DFT (r2SCAN) run on elemental silicon, complex of substitutional platinum and oxygen in an interstitial position (Pt_Si–O_i), charge -1, Cs symmetry, atom: the defect's O, with 2 Si as neighbours finished: largest principal self-force constant with all other atoms frozen = 59.6 eV/Å², middle eigenvalue of the on-site force-constant matrix with all other atoms held fixed = 1.54 eV/Å², lowest eigenvalue of the single-atom Hessian (all other atoms frozen) = 1.10 eV/Å²